At the r2SCAN+U level, CaFeO3 (R-3c) shows a total magnetic moment per atom of 0.8 μ_B/atom.

According to optB86b-vdW, PbZnF6 (R-3) has a total magnetic moment per atom of 0.0 μ_B/atom.